| Formula | Symmetry | Theory | Result |
|---|---|---|---|
| BaPt₂As₂ | I4/mmm | r2SCAN | closest Pt–As contact distance 2.54 Å; closest Ba–Pt contact distance 3.40 Å |
| Y2ScSe4 | Imma | r2SCAN+rVV10 | L* (CIELAB colour) 51; CIELAB red-green coordinate a* -3; CIELAB b* (+ yellow, − blue) -15; C* value in CIELAB color space 15 |
| Sc₅HfRh₆ | Cmmm | r2SCAN | Fermi-level density of states g(EF) in the presence of SOC 0.49 per eV per atom; atomisation energy per atom including spin-orbit effects 5.85 eV per atom |
| Sn(SeO₃)₂ | P2₁/c | r2SCAN | VB1–VB2 splitting 0.09 eV |